Calculated properties

Q: What does DFT-PBEsol give for the band of the bend of OH bonded to Si (mixed with the Si-O stretch of OH bonded to Si; one mode per cell) at the reacting site after the step O-MoCl4* + H2S → O-MoCl3(SH)* + HCl (earlier: MoCl5 binds at O-H and loses Cl as HCl) on hydroxylated (101) face of α-cristobalite SiO2 with 4.9 OH nm⁻² present as single silanols (lateral cell size 1.6 nm²) (remark: such values missed their lab check in r2SCAN+rVV10; the product may have lower forms)?
A: The harmonic wavenumber is 986 cm-1.

Task: estimate the r²SCAN+rVV10 result for the band of the Si-H stretch of SiH bonded to three C (4 modes per cell) at the reacting site after the step Si-H* + Hf(NMe2)4 → Si-Hf(NMe2)3* + HNMe2 on (0001)-oriented SiC (4H polytype) with one hydrogen atom bonded to each uppermost silicon atom (lateral cell size 1.0 nm²) (remark: the product may have lower forms).
Answer: harmonic wavenumber (intensity-weighted mean) 2148 cm-1, anharmonic wavenumber (Morse estimate) 2072 cm-1 and harmonic wavenumber with D in place of H 1543 cm-1

Task: estimate the DFT-PBEsol result for the band of the O-H stretch of hydrogen-bonded OH bonded to two Zn (the higher in wavenumber of 2 such; one mode per cell) at the reacting site after the step O-MoO2Cl* + H2O → O-MoO2(OH)* + HCl (earlier: MoO2Cl2 binds at O-H and loses Cl as HCl) on amorphous InGaZnO4 surface model (OH coverage = 6.9 nm⁻²) (lateral cell size 1.2 nm²) (remark: such values missed their lab check in r2SCAN+rVV10; one small patch, and a learned potential made the glass; the product may have lower forms).
Answer: harmonic wavenumber 3574 cm-1

Task: estimate the r²SCAN+rVV10 result for the band of the symmetric B-Cl stretch of Cl bonded to B (mixed with the Si-B stretch of B bonded to two Cl and Si; the higher in wavenumber of 2 such; one mode per cell) at the reacting site after the step Si-H* + BCl3 → Si-BCl2* + HCl on Si(100)-(2×1), with one H on each dimer atom (1.2 nm² cell) (remark: the product may have lower forms).
Answer: harmonic wavenumber 863 cm-1

Q: What does DFT-PBEsol give for the band of the rock of CH3 bonded to Al (mixed with the antisymmetric Al-O stretch of O bonded to three Al; bend of OH bonded to two Al; the highest in wavenumber of 3 such; one mode per cell) at the reacting site after the step O-SiMe3* + Al2Me6 → O-Al2Me5* + SiMe4 (earlier: SiMe3(NMe2) binds at O-H and loses NMe2 as HNMe2) on hydroxylated α-Al2O3(0001) with a bridging OH density of 15.3 nm⁻² (lateral cell size 1.4 nm²) (remark: such values missed their lab check in r2SCAN+rVV10; the product may have lower forms)?
A: The harmonic wavenumber is 794 cm-1.

Task: estimate the r²SCAN+rVV10 result for the band of the wag of CH2 bonded to C and three Ru (2 modes per cell) at the reacting site after the step ZnEt* → Zn* + Et* (earlier: ZnEt2 dissociates at its bond to Et) on clean (0001) surface of ruthenium (lateral cell size 1.0 nm²) (remark: such values missed their lab check in r2SCAN+rVV10; the product may have lower forms).
Answer: harmonic wavenumber (intensity-weighted mean) 1384 cm-1 and harmonic wavenumber with D in place of H 1046 cm-1

Task: estimate the DFT-r2SCAN result for a defect pair of a native N interstitial and a B substitutional on Ga (N(i)–B(Ga)) in GaN (charge +3, Cs symmetry, local vibrational mode: the 10th highest of 13, in a phonon gap) (remark: its lab check passed, but had no case like this).
Answer: harmonic wavenumber 399 cm-1, harmonic wavenumber (¹⁰B in place of ¹¹B at the defect's B) 403 cm-1 and harmonic wavenumber (¹⁵N in place of ¹⁴N at an N 1.45 Å from the defect's B) 394 cm-1

Task: estimate the DFT-r2SCAN result for Al on La's site next to interstitial H in hexagonal La2O3 (space group P-3m1) (charge +1, C1 but nearly Cs symmetry, local vibrational mode: the 4th highest of 7) (remark: its lab check passed, but had no case like this).
Answer: harmonic wavenumber 687 cm-1

Q: What does r²SCAN+rVV10 give for a loss peak (mostly the umbrella of CH3 bonded to Si) in the infrared difference spectrum (after less before, reacting groups only, field normal to the surface, 20 cm-1 line width) of the step Cl* + SiMe3* → SiMe3Cl (earlier: SiMe3Cl dissociates at its bond to Cl) on clean (110) surface of molybdenum (lateral cell size 1.1 nm²) (remark: such values missed their lab check in r2SCAN+rVV10; the product may have lower forms)?
A: The harmonic wavenumber is 1240 cm-1.

Q: What does r²SCAN+rVV10 give for the band of the N-H stretch of NH bonded to two Si (one mode per cell) at the reacting site after the step N-H* + HfCl4 → N-HfCl3* + HCl on (0001) face of beta-Si3N4 carrying 6.0 NH2 sites and 6.0 NH sites per nm² (lateral cell size 1.5 nm²) (remark: such values missed their lab check in r2SCAN+rVV10; the product may have lower forms)?
A: The harmonic wavenumber is 3521 cm-1, the anharmonic wavenumber (Morse estimate) is 3362 cm-1 and the harmonic wavenumber with D in place of H is 2572 cm-1.

Q: What does DFT-PBEsol give for the band of the antisymmetric Hf-O stretch of OH bonded to two Hf (mixed with the Hf-O stretch of O bonded to two Hf; the lower in wavenumber of 2 such; 2 modes per cell) at the reacting site after the step O-HfCl3* + H2O → O-HfCl2(OH)* + HCl (earlier: HfCl4 binds at O-H and loses Cl as HCl) on amorphous HfO2 with 6.7 OH per nm² (1.2 nm² cell) (remark: such values missed their lab check in r2SCAN+rVV10; one small patch, and a learned potential made the glass; the product may have lower forms; less sure, as it couples to atoms that were held)?
A: The harmonic wavenumber (intensity-weighted mean) is 424 cm-1.